{"compound": "clean (0001)-oriented α-Al₂O₃ surface", "system": "surface Al atom (bonded to 3 O, and to C of the adsorbate; 0.6 Å above the adsorbate-free surface's top heavy atom) beside reacted GaEt3 (split into C4H10Ga (on Al and O) and C2H5 (on Al)), areal coverage of 0.73 per square nanometer", "method": "r2SCAN ΔSCF on r2SCAN+rVV10 geometries", "remark": "its lab check passed, but had no case like this; its calibration, in a metal, may not carry over; other products may be lower", "Al 2p3/2 XPS peak position on a binding-energy scale zeroed at the adsorbate-free surface's vacuum level and calibrated with one measured line [eV]": 77.63}
{"compound": "bare RuAl (110) substrate", "system": "surface Al atom (bonded to 6 Ru and 4 Al, and to Ru of the adsorbate; level with the adsorbate-free surface's top heavy atom; one of 2 alike) beside intact adsorbed (2,4-dimethylpentadienyl)(ethylcyclopentadienyl)ruthenium, areal coverage of 1.00 per square nanometer", "method": "RPBE ΔSCF on r2SCAN+rVV10 geometries", "remark": "its lab check passed, but had no case like this; partly dissociated, with a bond stretched by over 18%; its calibration, in a metal, may not carry over", "Al 2p3/2 core-level binding energy relative to E_F (calibrated against one experimental peak) [eV]": 71.79}